Compound & Symmetry & System & Theory & Remark & Result \\
\hline
ordered PbTe0.5S0.25Se0.25 & Cm & - & WC & doubtful: it includes the strain energy of another functional's geometry & enthalpy of formation -0.31 eV per atom \\
ZnTiF6 & Fm-3m & - & GGA-PBEsol & doubtful & electron effective mass 6.58 m₀ \\
Pb2CdSnSe4 & R3m & - & r2SCAN meta-GGA & - & enthalpy of formation -0.59 eV per atom \\
C6H8O5 & P2/c & at 1 GPa & HSE06+D3 & - & calculated smallest valence-to-conduction band gap at the same k-point 4.295 eV \\
Ga2Al2PAs3 & P3m1 & -1% uniaxial strain along [0001] & GFN1-xTB (tight binding) & - & strain energy Es 0.770 meV atom⁻¹; uniaxial stress σ (positive in tension) -1.128 GPa \\
C10H6O2 & P-1 & - & r2SCAN+D3(BJ)+SOC & doubtful & electron effective mass 2.27 m₀ \\
C2H2Cl4 & P21/c & - & DFT-LDA & doubtful & electron effective mass 3.04 m₀ \\
Ta2OsIr2NiZn2 & C2 & - & BEEF-vdW & doubtful: it includes the strain energy of another functional's geometry & energy per atom referenced to the P-4m2 atomic arrangement 8.713 meV atom⁻¹ \\